First-principles data

Formula  System  Functional  Remark  Thermochemical threshold energy at 0 K [eV]
the gas-phase ion-pair formation e⁻ + MoCpMe2 → MoCpMe⁺ + CH3⁻ + e⁻  -  ωB97M-V//ωB97X-D3(BJ)  not checked against measurements; a ground state's spin is unsure  8.47
gas-phase ion-pair formation e⁻ + GeH3Ph → GeH2Ph⁺ + H⁻ + e⁻  -  CCSD(T)//ωB97X-D3(BJ)  not checked against measurements  9.65
gas-phase ion-pair formation e⁻ + Si(NMe2)3(OiPr) → Si(NMe2)3⁺ + OiPr⁻ + e⁻  -  PBE0-D3(BJ)//ωB97X-D3(BJ)  not checked against measurements  8.33
fragmentation of an isolated H₂S₂ molecule into SH⁻ and SH upon electron attachment  parent molecule: disulfane  ωB97M-V//ωB97X-D3(BJ)  not checked against measurements  0.45
gas-phase dissociative electron attachment e⁻ + ScH(NHMe)2 → Sc(NHMe)2⁻ + H  -  PBE0-D3(BJ)//ωB97X-D3(BJ)  not checked against measurements  2.46
the gas-phase dissociative electron attachment e⁻ + InCl(OiPr) → In(OiPr)⁻ + Cl  -  CCSD(T)//ωB97X-D3(BJ)  not checked against measurements  1.75
gas-phase dissociative ionization e⁻ + RuMeF3 → RuMeF2⁺ + F + 2 e⁻  -  ωB97M-V//ωB97X-D3(BJ)  not checked against measurements; a ground state's spin is unsure  13.00
TaF₅⁻ formation from gaseous TaF₅(PH₃) by electron-induced dipolar dissociation with loss of PH₃⁺  -  PBE0-D3(BJ)//ωB97X-D3(BJ)  not checked against measurements  9.19